Calculated properties

## c-Si, Rh interstitial, charge 0, spin 1/2, about C2v symmetry, nucleus: Si with 4 Si at 2.34 to 2.36 Å, 4.84 Å from the atom with the most spin, mean of 2 alike
r2SCAN on HSE06 geometries results
remark: sensitive to the k-mesh; the isotropic part lacks core polarization
²⁹Si isotropic hyperfine coupling constant: 3.85 MHz
²⁹Si anisotropic hyperfine parameter b (with A∥ = a + 2b): 0.22 MHz